Computed values

Compound; Symmetry; Theory; Result
La2Cu3Sn6; No. 63; DFT-r2SCAN; "mean Bader atomic volume of lanthanum 23.1 Å^3; mean Bader atomic volume of copper 16.6 Å^3; mean Bader atomic volume of tin 27.7 Å^3"
Rb3Tl3CoF8; No. 166; r²SCAN+U; magnetic moment on the cobalt atom 2.67 Bohr magnetons
Li2BiIO6; No. 148; DFT-r2SCAN; calculated electronic band gap 2.4 eV
Ce6Mg23Si; No. 225; DFT-r2SCAN; principal component of the electric field gradient at the silicon site 0.00 ×10²¹ V/m²
La2Pt4AlSn3; No. 115; DFT-r2SCAN; "principal component of the electric field gradient at the lanthanum site 3.60 ×10²¹ V/m²; η_Q(La) 0.58; La quadrupolar coupling constant C_Q (absolute value) 18.0 MHz; La NQR frequency ν_NQR (highest line) 3.71 MHz; principal component of the electric field gradient at the aluminum site -0.96 ×10²¹ V/m²; η_Q(Al) 0.00"
Rh4Pt3Cu; C2/m; DFT-r2SCAN; density of states at the Fermi level 1.22 per eV per atom
SrPd4Ag8; No. 139; DFT-r2SCAN; "width of the energy range where the principal components of Re ε differ in sign 0.00 eV; average imaginary part of the interband relative permittivity (800–2500 nm) 34"
La2NiSb2; No. 194; r²SCAN+rVV10; "volume-normalized absorption cross section of a small nanosphere in water (400–700 nm) 14 μm²/μm³; volume-normalized absorption cross section of a small nanosphere in water (700–1350 nm) 4.8 μm²/μm³"